At the PBEsol on HSE06 bands+SOC level, Al3NAs2 in I-4m2 shows an electron mobility averaged over all directions at 300 K of 1403 cm²/(V s), an ab-plane electron mobility μ_e at T = 300 K of 1165 cm²/(V s), a mobility of electrons parallel to the c axis at T = 300 K of 1879 cm²/(V s), a 300 K hole mobility μ_p, avg. over crystal directions of 233.9 cm²/(V s), a basal-plane μ_p at 300 K of 295.7 cm²/(V s) and a hole mobility along the c axis at 300 K of 110.3 cm²/(V s).

At the PBEsol on HSE06 bands+SOC level, InScY2N4 in R3m, #160 shows an electron mobility averaged over all directions at 300 K of 229.1 cm²/(V s), an ab-plane electron mobility μ_e at T = 300 K of 247.7 cm²/(V s), a mobility of electrons parallel to the c axis at T = 300 K of 192.0 cm²/(V s), a 300 K hole mobility μ_p, avg. over crystal directions of 119.6 cm²/(V s), a basal-plane μ_p at 300 K of 115.0 cm²/(V s) and a hole mobility along the c axis at 300 K of 128.8 cm²/(V s).

At the PBEsol on HSE06 bands+SOC level, cubic dicalcium silicide (uniaxial strain ∥ [001]: +3%) shows an electron mobility averaged over all directions at 300 K of 168.6 cm²/(V s), an electron mobility parallel to the applied stress at 300 K of 140.9 cm²/(V s) and an average electron mobility perpendicular to the stress at 300 K of 182.4 cm²/(V s).

In the lab, ZrS2 (C6 (CdI2 type), P-3m1) shows an electron mobility of 4.3 cm²/(V s) (single crystal, 1.1e+18 carriers per cm³, in the basal plane, 298 K, Hall mobility, n-type). At the PBEsol on HSE06 bands+SOC level, zirconium disulfide (ZrS2) in R-3m, #166 (P = 0.5 GPa) shows an electron mobility averaged over all directions at 300 K of 57.23 cm²/(V s), an ab-plane electron mobility μ_e at T = 300 K of 65.15 cm²/(V s), a mobility of electrons parallel to the c axis at T = 300 K of 41.40 cm²/(V s), a 300 K hole mobility μ_p, avg. over crystal directions of 25.20 cm²/(V s), a basal-plane μ_p at 300 K of 11.71 cm²/(V s) and a hole mobility along the c axis at 300 K of 52.18 cm²/(V s).

At the PBEsol on HSE06 bands+SOC level, ZnMgS2 in P3m1, #156 (biaxially strained by +1.2% in the (0001) plane) shows an electron mobility averaged over all directions at 300 K of 263.4 cm²/(V s), a directionally averaged electron mobility in the plane of the applied strain at T = 300 K of 280.7 cm²/(V s), an electron drift mobility at 300 K, perpendicular to the strain plane of 228.8 cm²/(V s), a 300 K hole mobility μ_p, avg. over crystal directions of 18.98 cm²/(V s), an average hole mobility in the strained plane at 300 K of 16.09 cm²/(V s) and a μ_h,⊥ (⊥ to strained plane, T = 300 K) of 24.76 cm²/(V s).

At the PBEsol on HSE06 bands+SOC level, GaInSSe in Cm, #8 shows an electron mobility averaged over all directions at 300 K of 187.5 cm²/(V s), a directionally averaged electron mobility in the plane of the applied strain at T = 300 K of 212.5 cm²/(V s), an electron drift mobility at 300 K, perpendicular to the strain plane of 137.6 cm²/(V s), a 300 K hole mobility μ_p, avg. over crystal directions of 57.42 cm²/(V s), an average hole mobility in the strained plane at 300 K of 73.46 cm²/(V s) and a μ_h,⊥ (⊥ to strained plane, T = 300 K) of 25.35 cm²/(V s).

According to PBEsol on HSE06 bands+SOC, B2NP in P-4m2 (remark: doubtful) has an electron mobility averaged over all directions at 300 K of 684.4 cm²/(V s), an ab-plane electron mobility μ_e at T = 300 K of 843.2 cm²/(V s), a mobility of electrons parallel to the c axis at T = 300 K of 366.6 cm²/(V s), an electron mobility parallel to the applied stress at 300 K of 366.6 cm²/(V s), an average electron mobility perpendicular to the stress at 300 K of 843.2 cm²/(V s) and a 300 K hole mobility μ_p, avg. over crystal directions of 479.5 cm²/(V s).

According to PBEsol on HSE06 bands+SOC, cristobalite-type PNO in I212121, #24 (biaxially strained by -2% in the (010) plane) has an electron mobility averaged over all directions at 300 K of 112.9 cm²/(V s), a directionally averaged electron mobility in the plane of the applied strain at T = 300 K of 102.8 cm²/(V s) and an electron drift mobility at 300 K, perpendicular to the strain plane of 133.1 cm²/(V s).